Calculated properties

According to r2SCAN meta-GGA, tetragonal ZnFe<sub>2</sub> (I4<sub>1</sub>/amd, no. 141) has a nearest neighbours (Fe–Fe) of 2.56 Å and a nearest neighbours (Fe–Zn) of 2.57 Å. According to r2SCAN meta-GGA, La3RuSn (P-1) has an electrons per atom (filled shells, Sn 5s) of 1.4, a band centre from the Fermi level (filled shells, Sn 5s) of -7.26 eV, an electrons per atom (filled shells, Sn 5p) of 2.9 and a band centre from the Fermi level (filled shells, Sn 5p) of -1.93 eV. At the r2SCAN meta-GGA level, Zr5CSb3 (P63/mcm) shows a states at the Fermi level of 0.69 per eV per atom. According to r2SCAN meta-GGA, tetragonal GaPt<sub>7</sub>Ca<sub>2</sub>P<sub>3</sub> (I-4m2, no. 119) has a quadrupole coupling size (Ga) of 2.04 MHz and a highest NQR line (Ga) of 1.02 MHz. At the r2SCAN meta-GGA level, Rh4TmB4 (P42/nmc, no. 137) shows a mean Bader charge (Tm) of 1.81 e, a mean Bader charge (Rh) of -0.35 e and a mean Bader charge (B) of -0.11 e. According to r2SCAN meta-GGA, tetragonal AuPt<sub>4</sub>La<sub>2</sub>Si<sub>3</sub> (P-4m2, no. 115) has a volume of 19.1 Å³ per atom. According to r2SCAN meta-GGA, orthorhombic Ga<sub>2</sub>ZnCuIr<sub>2</sub>Zr<sub>3</sub> (Amm2, no. 38) has a formation energy of -0.75 eV per atom. According to r2SCAN+SOC, orthorhombic MgCaOS (Pca2<sub>1</sub>, no. 29) has a valence spin splitting of 0.00 meV, a valence spin splitting coefficient α of 0.09 eV Å and a conduction spin splitting of 0.00 meV. According to r2SCAN meta-GGA, Sc9Ga3O2 (P-3m1) has a resistivity times mean free path along worst axis of 43.1 ×10⁻¹⁶ Ω m² and a spin polarisation of current of 11 %. At the r2SCAN+rVV10 level, orthorhombic SnOF<sub>2</sub> (Pca2<sub>1</sub>, no. 29) shows a volume of 12.5 Å³ per atom. At the r2SCAN meta-GGA level, monoclinic Rh<sub>2</sub>Bi<sub>5</sub>O<sub>12</sub> (C2/m, no. 12) shows a shear modulus of 52.2 GPa, a Young's modulus of 139 GPa, a Poisson ratio of 0.33, a density of 8.93 g/cm³, a hydrostatic bulk modulus of 138 GPa and a universal anisotropy index of 0.27. According to r2SCAN+rVV10, grumiplucite (Bi2HgS4) (C2/m) has a mean Bader charge (Bi) of 1.37 e, a mean Bader charge (Hg) of 0.58 e and a mean Bader charge (S) of -0.83 e. According to r2SCAN meta-GGA, monoclinic Na<sub>6</sub>Ge<sub>2</sub>S<sub>7</sub> (C2/c, no. 15) has an electrons per atom (filled shells, Ge 4s) of 1.2, a band centre from the valence band top (filled shells, Ge 4s) of -9.45 eV, an electrons per atom (filled shells, Ge 4p) of 2.2, an electrons per atom (filled shells, S 3p) of 4.9 and a band centre from the valence band top (filled shells, S 3p) of -1.38 eV. According to r2SCAN meta-GGA, tetragonal AgNi<sub>4</sub>La<sub>2</sub>Sb<sub>3</sub> (P-4m2, no. 115) has a volume of 19.7 Å³ per atom. According to r2SCAN meta-GGA, trigonal IrScLaO<sub>6</sub> (P-31c, no. 163) has a mean spins with what they induce (Ir) of 2.89 μB. At the r2SCAN meta-GGA level, tetragonal Pt<sub>3</sub>FeCa<sub>2</sub>Si<sub>4</sub> (P-4m2, no. 115) shows a states at the Fermi level per eV per atom of its element (Ca 3d) of 0.25, a states at the Fermi level per eV per atom of its element (Fe 3d) of 1.09, a states at the Fermi level per eV per atom of its element (Pt 5d) of 0.19 and a states at the Fermi level per eV per atom of its element (Si 3p) of 0.28. According to r2SCAN+rVV10, monoclinic BiY<sub>4</sub>PSe<sub>2</sub> (P2/m, no. 10) has a reflectance (450 nm) of 30 %, a reflectance (550 nm) of 26 %, a reflectance (633 nm) of 25 % and a reflectance (650 nm) of 25 %. According to r2SCAN meta-GGA, WMn2Pt9 (P4/mmm) has a states at Fermi level with spin-orbit coupling of 0.58 per eV per atom and a cohesive energy with spin-orbit coupling of 5.45 eV/atom. At the r2SCAN+rVV10 level, orthorhombic Bi<sub>2</sub>Zr<sub>3</sub>Sb (Cmcm, no. 63) shows an elastic constant (C44) of 42.3 GPa, an elastic constant (C55) of 76.6 GPa and an elastic constant (C66) of 75.6 GPa. According to r2SCAN+rVV10, triclinic NaSCN·2H<sub>2</sub>O (P-1, no. 2) has a volume of 12.2 Å³ per atom. According to r2SCAN meta-GGA, tetragonal Sn<sub>2</sub>AuMgSr (I-4m2, no. 119) has a reflectance (450 nm) of 48 %, a reflectance (550 nm) of 50 %, a reflectance (633 nm) of 45 % and a reflectance (650 nm) of 45 %. According to r2SCAN meta-GGA, orthorhombic TiZr<sub>6</sub>Hf (Amm2, no. 38) has a permittivity at 633 nm (ε1) of -4.4 and a permittivity at 633 nm (ε2) of 29. According to r2SCAN+rVV10, orthorhombic MgLiK<sub>2</sub>Cl<sub>5</sub> (Cmc2<sub>1</sub>, no. 36) has a distance to the next valence band of 0.00 eV. According to r2SCAN meta-GGA, AgRhTeO6 (P-31c) has a states at the Fermi level of 0.48 per eV per atom. At the r2SCAN meta-GGA level, orthorhombic Sn<sub>7</sub>Rh<sub>2</sub>La<sub>3</sub> (Cmmm, no. 65) shows a states at Fermi level with spin-orbit coupling of 0.51 per eV per atom. At the r2SCAN meta-GGA level, Ta5Mn4Rh (P4/mmm) shows a log moment slope with log volume of 1.69 and a hydrostatic bulk modulus of 252 GPa. At the HSE06 hybrid DFT level, orthorhombic CrSr<sub>4</sub>N<sub>4</sub> (Pnma, no. 62) shows a calculated band gap of 2.04 eV. At the r2SCAN meta-GGA level, hexagonal Au<sub>7</sub>Mg<sub>12</sub>Ca<sub>2</sub> (P-6, no. 174) shows an electrons per atom (filled shells, Au 5d) of 9.8 and a band centre from the Fermi level (filled shells, Au 5d) of -5.14 eV. According to r2SCAN+U shifted to the HSE06 gap, monoclinic NbMnCa<sub>2</sub>O<sub>6</sub> (P2<sub>1</sub>/c, no. 14) has a refractive index at long wavelengths of 2.20, an electronic permittivity of 4.83, a refractive index at 589 nm of 2.35, a birefringence at long wavelengths of 0.069, a birefringence at 589 nm of 0.156 and an onset of direct absorption at 1 per μm of 2.35 eV. According to r2SCAN meta-GGA, K3HSe2O8 (C2/c) has an electron density of states mass of 0.60 m_e, an effective density of conduction states at 300 K of 1.2e+19 per cm³, a distance to the next conduction band of 0.91 eV, a hole mass of 5.4 m_e, a hole density of states mass of 6.9 m_e and an effective density of valence states at 300 K of 4.6e+20 per cm³. At the r2SCAN meta-GGA level, tetragonal Ga<sub>4</sub>ZnRh<sub>3</sub>Y<sub>2</sub> (P-4m2, no. 115) shows a mean Bader charge (Y) of 1.77 e, a mean Bader charge (Rh) of -1.24 e, a mean Bader charge (Zn) of 0.03 e and a mean Bader charge (Ga) of 0.04 e. According to r2SCAN+SOC, C9H15NO3 (P21) has a valence spin splitting of 0.00 meV and a conduction spin splitting of 0.00 meV.